| crystal | case | method | result |
|---|---|---|---|
| bare (0001) face of ruthenium | reaction C8H18O3P* → C8H17* + HO3P* at a full inhibitor layer of octylphosphonic acid (bound by OctPO3H2 → PC8H18O3* + ½ H2; 5.7 per nm²), 1.57 nm² of surface per supercell | r2SCAN+rVV10 | net Bader charge of the reacting Ru atom at the TS 0.11 e; net Bader charge of the reacting C atom at the TS -0.14 e; net Bader charge of the reacting P atom at the TS 2.98 e |
| bare (111) face of copper | reaction Ru(EtCp)2 → Ru(EtCp)* + EtCp* (Ru(EtCp)2 = bis(ethylcyclopentadienyl)ruthenium) at a full inhibitor layer of 1,3-diisopropylimidazol-2-ylidene (bound by IiPr → IiPr*; 1.3 per nm²), less one molecule per cell,, 1.48 nm² of surface per supercell | r2SCAN+rVV10 | net Bader charge of the reacting Ru atom at the TS 0.45 e |